transition-state theory on optB88-vdW//r²SCAN+rVV10 (no better than guessing on published processes) gives the initial uptake of bis(cyclopentadienyl)dihydridomolybdenum with no inhibitor on pristine Mo(110) against hydroxylated m-ZrO₂(1̄11) carrying 4.5 μ-OH per nm² (at 10 Pa precursor) (remark: r2SCAN+rVV10 missed its lab check on sticking probabilities; first steps on ideal surfaces, not a film's selectivity; this approach missed its lab check on selectivity; uptake on Mo(110) may be too high) a log10 of the uptake rate ratio of Mo(110) to ZrO₂ at 150 °C of 9.9, a log10 of the uptake rate ratio of Mo(110) to ZrO₂ at 250 °C of 9.0 and a log10 of the uptake rate ratio of Mo(110) to ZrO₂ at 350 °C of 8.3.